Calculated properties

Mo/Mo(110), single adatom at a close-packed step with alternating Mo and Sb edge atoms | r²SCAN+rVV10 (remark: the adatom is metastable, as it's lower once it enters or rearranges the surface; the slab's magnetism may be an artefact; the added element's arrangement is assumed) | distance to the nearest Mo atom (at the step's foot) 2.36 Å | Bader charge (at the step's foot) -0.04 e | magnitude of its Hirshfeld spin moment (at the step's foot) 0.01 μB